Calculated properties

compound; space group; case; theory; result
Sr₂AsCl; R3̄m; -; PBEsol; "hole conductivity effective mass (directional harmonic mean) 0.562 m0; shear modulus (VRH average) 18.87 GPa; VRH Young's modulus 47.05 GPa; elastic constant C11 64.74 GPa; elastic constant C12 20.85 GPa"
TeSe₂; C2; two-dimensional crystal, 2L; SCAN+rVV10; hole conductivity effective mass (directional harmonic mean) 0.376 m0